a-InGaZnO4 obtained at a quenching rate of 270 K ps⁻¹, O atom (neighbours In at 2.09 Å (which has 5 O), In at 2.20 Å (6 O), In at 2.36 Å (5 O), In at 2.50 Å (6 O); 3.47 Å from the defect) at an O vacancy holding one H (charge 0; as H on metal; the missing O was bonded to 1 In, 1 Ga and 2 Zn; nearest metals Zn at 1.7 Å, In at 2.1 Å, Ga at 2.3 Å, Zn at 2.4 Å and In at 3.4 Å) by LAK on r2SCAN geometries (remark: a learned potential made the glass; it may ionize in a larger cell; this form is never the stable one in HSE06) => net s spin on the atom (in its PAW sphere) 0.005 electrons, net p spin on the atom (in its PAW sphere) 0.044 electrons